PET-OMat-S (machine-learned potential) run on Ba2ZnGa intermetallic [Imm2] (remark: without LO-TO splitting) finished: highest zone-center phonon frequency = 151 cm-1